With SG4, we obtain for In<sub>5</sub>N<sub>4</sub>As (Imm2) a volume of 17 Å³ per atom.
Calculations on In5AsSb4 (Cm) with DFT-PBEsol yield a shear modulus (Hill average) of 21.56 GPa, a Young's modulus (Hill average) of 55.74 GPa, a Poisson's ratio (Hill average) of 0.293, a Vickers hardness (empirical estimate) of 3.255 GPa, a longitudinal speed of sound in a polycrystal of 3.602 km/s and a transverse speed of sound in a polycrystal of 1.949 km/s.